* yttrium monosilicide (YSi) in Pnma: r²SCAN density 4.47 g/cm³, energy above competing phases -78 meV/atom, cohesive energy 5.30 eV/atom, states at Fermi level 0.45 per eV per atom; vs lab value: YSi (Bf, Cmcm): density 4.5 g/cm³
* K3(SH)S in P2_1/c: HSE06 calculated band gap 2.84 eV
* Sr2FeCrAsO3 in P4/nmm: r²SCAN volume 15.3 Å³ per atom
* Y5Al3C4 in P4/mbm, (100) face: r²SCAN surface energy 1.58 J/m²
* BaZn2Al5 in Immm: r²SCAN spin polarisation of the current, negative for the minority spin 0.00 %, lowest plasma frequency of any direction 3.22 eV, highest plasma frequency of any direction 5.87 eV, resistivity times mean free path 21.0 10⁻¹⁶ Ω m², resistivity times mean free path, along the best axis 13.0 10⁻¹⁶ Ω m², resistivity times mean free path, along the worst axis 37.9 10⁻¹⁶ Ω m²
* InSb15Br48 in Cm, (31-1) face: r2SCAN+rVV10 surface energy 0.17 J/m²
* CrTiNbO6 in P4_2nm, (100) face: r2SCAN+U+rVV10 surface energy 1.49 J/m²
* Ta2Cr2C3 in C2/m, (31-1) face: r²SCAN adsorption energy of whole H2O in r2SCAN -0.86 eV
* Li2MnO2 in P-3m1, (0001) surface: the study of adsorption in HSE06 (starting from r2SCAN's structures) adsorption energy of H by HSE06 1.00 eV
* titanyl sulfate (TiO(SO4)) in C2/c: r²SCAN depth of the self-trapped hole's level 2.39 eV, hole self-trapping energy 1.031 eV
* scheelite-type AgTcO4 in I41/a, (112) surface: HSE06, as a correction to r2SCAN+rVV10 (remark: about 0.6 eV less on a face of like energy) ionisation energy by HSE06 8.01 eV, electron affinity by HSE06 5.46 eV
* Ta11Pt4 in P4_2/mnm: r²SCAN volume 17.1 Å³ per atom
* ZrTi16Fe15 in Fm-3m: r²SCAN formation energy -0.15 eV per atom
* cyanogen (C2N2) in Pbca, (001) face: band alignment (HSE06, as a correction to r2SCAN+rVV10) (remark: about 0.5 eV more on a face of like energy) barrier for holes from silicon by HSE06 at the most stable face 4.06 eV
* Hf3SiO8 in I-42m: r²SCAN formation energy -3.59 eV per atom
* InGa3N4 in Cm: a search for surface states (r2SCAN+rVV10) (remark: may differ on a face or cut of like energy) calculated semilocal surface band gap 0.67 eV
* Rb3BP2 in C2/c: HSE06 calculated band gap 2.43 eV
* Cu3Ag in P4/nmm, spin-restricted: r²SCAN calculated band gap 0.00 eV
* YPd2Cu2Ag in Imm2: r²SCAN volume 16.2 Å³ per atom
* HfSnO4 in Cmmm: r²SCAN energy of a vacancy of O in a face 3.29 eV
* Ba5Zn6 in Cmmm: r2SCAN+rVV10 shear modulus 7 GPa, Young's modulus 18 GPa
* Ti2Rh5Al in Pbam, (031) face: r²SCAN surface energy 2.50 J/m²
* K6CdTe4 in P6_3mc: r²SCAN volume 40.6 Å³ per atom
* TlSmS2 in R-3m: r2SCAN+rVV10 volume 26.8 Å³ per atom